Simulation summary

r²SCAN+rVV10 run on AlBa2S4 (P-1) finished: splitting of the top two valence bands = 0.00 eV
r2SCAN run on Ga2Mg2Ca (C2/m) finished: E_f = -0.31 eV per atom
r²SCAN+U run on TiCrYO5 (Pbam) finished: Y-site V_zz = 6.15 ×10²¹ V/m², Y quadrupolar asymmetry parameter η_Q = 0.91, Cr-site V_zz = 0.39 ×10²¹ V/m², Cr quadrupolar asymmetry parameter η_Q = 0.12, magnitude of e²qQ/h at the Cr site = 1.43 MHz, highest-frequency Cr NQR line = 0.715 MHz
r2SCAN run on Ga6Cr2Zr3 (Pmmn) finished: ρλ figure of merit along the worst transport axis = 37.9 ×10⁻¹⁶ Ω m²
r²SCAN with spin–orbit coupling run on RbCO2F (P2_1/m) finished: spin-orbit-induced spin splitting in the valence band = 0.00 meV, spin-splitting parameter α of the valence band = 0.00 eV Å, spin-splitting energy ΔE (CB) = 0.00 meV, conduction-band spin-splitting constant α = 0.00 eV Å
r²SCAN+rVV10 shifted to the HSE06 gap run on C16H13N3O4 (P-1) finished: real part of the refractive index at 589 nm with the electric field 32° off the a axis = 1.71, RI at 589 nm (close to the ab-plane normal) = 1.79, n(589 nm) at 47° from the b axis = 2.11
HSE06 run on AgIn3Sn2S8 (R3m) finished: calculated band-gap energy = 0.20 eV
r2SCAN run on Al3GaIr2Ca2 (Cm) finished: imaginary dielectric function ε_2 (interband only) at 3 eV = 8.9, imaginary dielectric function ε_2 (interband only) at 5 eV = 4.6